Simulation summary

PBEsol ΔSCF on r2SCAN+rVV10 geometries run on hydroxylated monoclinic HfO2(-111), with 2.3 terminal OH and 2.3 bridging OH per nm², O atom (in C2H7HfO3; bonded to H and Hf) of the adsorbed product of the step O-Hf(OMe)3* + H2O → O-Hf(OH)(OMe)2* + MeOH (earlier: Hf(OMe)4 monomer binds at O-H and loses OMe as MeOH), coverage 0.76 per nm² (remark: its lab check passed, but had no case like this; the product may have lower forms) finished: O 1s BE (vs. E_vac of the adsorbate-free surface, one-point calibration to experiment) = 537.05 eV, O 1s CLS relative to the substrate component = 1.71 eV
PBEsol ΔSCF on r2SCAN+rVV10 geometries run on (110) surface of molybdenum with a 2×1 superstructure of oxygen in threefold hollows at half-monolayer coverage, O atom (bonded to H and C, and to 2 Mo of the surface) of intact adsorbed MeOH, 0.89 nm⁻² coverage finished: O 1s XPS peak position on a Fermi-referenced binding-energy scale calibrated with one measured line = 533.92 eV
r2SCAN ΔSCF on r2SCAN+rVV10 geometries run on surface-hydroxylated m-ZrO2(001) (7.5 OH_br/nm²), surface O atom (bonded to 4 Zr; 2.6 Å below the surface's top heavy atom; one of 8 alike) (remark: its lab check passed, but had no case like this) finished: vacuum-referenced O 1s core-level binding energy calibrated against one experimental peak = 535.42 eV, O 1s CLS relative to the substrate component = 0.39 eV, initial-state component of the O 1s binding energy shift with respect to the substrate line = 0.25 eV, relaxation contribution to the O 1s chemical shift with respect to the substrate peak = 0.14 eV
PBEsol ΔSCF on r2SCAN+rVV10 geometries run on a-Si3N4 with 4.3 NH2/nm² and 4.3 NH/nm², O atom (in a molecule with no bond to the surface; bonded to H and C; donating an H bond to N) of intact adsorbed HCOOH, 0.86 nm⁻² coverage (remark: its lab check passed, but had no case like this; one small patch, and a learned potential made the glass; the surface is metastable, as it has a lower form) finished: O 1s BE (vs. E_vac of the adsorbate-free surface, one-point calibration to experiment) = 537.05 eV
HSE06 ΔSCF on r2SCAN+rVV10 geometries run on bare a-InGaZnO4 surface, O atom (in C6H15O3Si; bonded to C and Si; one of 2 alike) of reacted Si(OEt)4 (split into C6H15O3Si (on O and Zn) and C2H5O (on Zn)), 0.86 nm⁻² coverage (remark: its lab check passed, but had no case like this; one small patch, and a learned potential made the glass; other products may be lower) finished: O 1s BE (vs. E_vac of the adsorbate-free surface, one-point calibration to experiment) = 538.35 eV, O 1s CLS relative to the substrate component = 2.31 eV
RPBE ΔSCF on r2SCAN+rVV10 geometries run on bare Co(0001) surface, O atom (in C5MoO5; bonded to C and Mo) of reacted Mo(CO)6 (split into C5MoO5 (on Co) and CO (on Co)), 1.19 nm⁻² coverage (remark: its lab check passed, but had no case like this; other products may be lower) finished: O 1s XPS peak position on a Fermi-referenced binding-energy scale calibrated with one measured line = 531.05 eV
HSE06 ΔSCF on r2SCAN+rVV10 geometries run on α-cristobalite SiO2(101) with 4.9 single silanols per nm², O atom (in C9H17HfN2O3; bonded to 2 O) of the adsorbed product of the step O-Hf(C5H5)(NMe2)2* + O3 → O-Hf(NMe2)2(C5H5O3)* (earlier: HfCp(NMe2)3 binds at O-H and loses NMe2 as HNMe2), coverage 0.61 per nm² (remark: its lab check passed, but had no case like this; the product may have lower forms; less sure, as electrons probably drifted into a level that the hole pulls down) finished: O 1s BE (vs. E_vac of the adsorbate-free surface, one-point calibration to experiment) = 540.23 eV, O 1s CLS relative to the substrate component = 2.28 eV
PBEsol ΔSCF on r2SCAN+rVV10 geometries run on Si(100)-p(2×2) (clean, buckled dimers), O atom (in Cl2OW; bonded to W, and to Si of the surface) of reacted WOCl4 (split into Cl2OW (on Si) and 2 × Cl (on Si)), 0.85 nm⁻² coverage (remark: its lab check passed, but had no case like this; other products may be lower; less sure, as electrons probably drifted into a level that the hole pulls down) finished: O 1s BE (vs. E_vac of the adsorbate-free surface, one-point calibration to experiment) = 536.73 eV
PBEsol ΔSCF on r2SCAN+rVV10 geometries run on (2×2)-O_fcc/Ir(111) at θ_O = 0.25, surface O atom (bonded to Ir, and to Mo of the adsorbate; 0.8 Å above the adsorbate-free surface's top heavy atom) beside intact adsorbed MoO2Cl2, 0.98 nm⁻² coverage (remark: its lab check passed, but had no case like this; a bond of the surface opens) finished: O 1s XPS peak position on a Fermi-referenced binding-energy scale calibrated with one measured line = 530.02 eV
HSE06 ΔSCF on r2SCAN+rVV10 geometries run on amorphous Al2O3 with 7.2 OH per nm², O atom (bonded to C and Al, and to Al of the surface) of intact adsorbed AlMe2(OiPr), coverage 0.90 per nm² (remark: its lab check passed, but had no case like this; one small patch, and a learned potential made the glass; the surface is metastable, as it has a lower form; a bond of the surface opens) finished: O 1s BE (vs. E_vac of the adsorbate-free surface, one-point calibration to experiment) = 537.10 eV, O 1s CLS relative to the substrate component = 1.11 eV
HSE06 ΔSCF on r2SCAN+rVV10 geometries run on 4H-SiC(0001) surface with each topmost Si atom capped by one H atom, O atom (in HO2; bonded to H and O) of reacted O3 (split into OH (with H from the slab, on Si) and HO2 (with H from the slab, on Si)), 1.02 nm⁻² coverage (remark: other products may be lower; less sure, as electrons probably drifted into a level that the hole pulls down) finished: O 1s BE (vs. E_vac of the adsorbate-free surface, one-point calibration to experiment) = 538.81 eV
RPBE ΔSCF on r2SCAN+rVV10 geometries run on Ru(0001) with one hcp-bound O atom per four top-layer Ru atoms (2×2 periodicity), O atom (in Cl3OW; bonded to W) of reacted WOCl4 (split into Cl3OW (on O and Ru) and Cl (on Ru)), 0.99 nm⁻² coverage (remark: its lab check passed, but had no case like this; other products may be lower) finished: O 1s XPS peak position on a Fermi-referenced binding-energy scale calibrated with one measured line = 530.11 eV
r2SCAN ΔSCF on r2SCAN+rVV10 geometries run on clean (110) surface of RuAl, O atom (in OS; bonded to S, and to Al and Ru of the surface) of reacted SOCl2 (split into OS (on Al and Ru) and 2 × Cl (on Al and Ru)), 1.00 nm⁻² coverage (remark: its lab check passed, but had no case like this; other products may be lower) finished: O 1s XPS peak position on a Fermi-referenced binding-energy scale calibrated with one measured line = 530.18 eV
HSE06 ΔSCF on r2SCAN+rVV10 geometries run on H-terminated Si0.5Ge0.5(100)-(2×1) (one H per dimer atom), O atom (in C3H7O2; bonded to H and C) of reacted EtCOOH (turned into C3H7O2 (with H from the slab, on Si)), 0.82 nm⁻² coverage (remark: one random arrangement of the alloy; other products may be lower) finished: O 1s BE (vs. E_vac of the adsorbate-free surface, one-point calibration to experiment) = 537.57 eV
PBEsol ΔSCF on r2SCAN+rVV10 geometries run on gaseous osmium tetroxide (OsO4), O atom (bonded to Os; one of 4 alike), one molecule in free space (remark: its lab check passed, but lacked some of these elements) finished: vacuum-referenced O 1s core-level binding energy calibrated against one experimental peak = 539.47 eV, ΔEB(O 1s) relative to O bound to 2 H in H2O(g) = -0.43 eV
r2SCAN ΔSCF on r2SCAN+rVV10 geometries run on bare Cu(111) surface, O atom (bonded to H and C) of intact adsorbed acetic acid, 1.14 nm⁻² coverage finished: O 1s XPS peak position on a Fermi-referenced binding-energy scale calibrated with one measured line = 533.53 eV